Crystal, Symmetry, Case, Method, Energy above hull (E_hull) of the H-free host framework [meV atom⁻¹]
Mn3GeH, "Pm-3m, no. 221", element: H, r²SCAN, 16